DFT results

zincblende CdTe, substitutional C impurity at the Cd site by HSE06 (remark: a charge may not be stable) → PL band width W(300 K) for electron capture by the +1 state 0.29 eV
InAlP$_2$ (space group P$\bar{4}$m2, tetragonal), substitutional W impurity at the In site by HSE06 → emission FWHM at 300 K for hole capture in charge state 0 0.27 eV
luzonite Ga3AlAs4 (space group P-43m), Mo on Ga's site, an ordered alloy by DD-RSH-CAM → PL band width W(300 K) for electron capture by the +1 state 0.25 eV
alpha-CaF$_2$, substitutional As impurity at the F site by DD-RSH-CAM (remark: a charge may not be stable) → emission FWHM at 300 K for hole capture in charge state +2 0.81 eV
zincblende BAs, substitutional Cd impurity at the B site by DD-RSH-CAM (remark: not converged with the cell's size; this method missed its lab check on levels) → PL band width W(300 K) for electron capture by the 0 state 0.26 eV
zincblende ZnS, substitutional vanadium impurity at the Zn site by HSE06 (remark: this method missed its lab check on levels) → emission FWHM at 300 K for hole capture in charge state 0 0.39 eV
C-type Sc$_2$O$_3$, substitutional Nb impurity at the Sc site, lattice site of multiplicity 8 and Wyckoff letter a, bonded to 6 O, bond lengths averaging 2.12 Å by DD-RSH-CAM → emission FWHM at 300 K for hole capture in charge state +1 0.73 eV
Mg$_3$CdTe$_4$ (space group P$\bar{4}$3m, cubic), substitutional Fe impurity at the Mg site, ordered alloy by DD-RSH-CAM (remark: this method missed its lab check on levels) → PL band width W(300 K) for electron capture by the +1 state 0.29 eV
zeta-Nb$_2$O$_5$, substitutional Pt impurity at the Nb site by DD-RSH-CAM → PL band width W(300 K) for electron capture by the 0 state 0.74 eV
Al$_2$SbAs (space group P$\bar{4}$m2, tetragonal), Ta interstitial, ordered alloy by DD-RSH-CAM (remark: a lower state may be missing; this method missed its lab check on levels) → emission FWHM at 300 K for hole capture in charge state +1 0.22 eV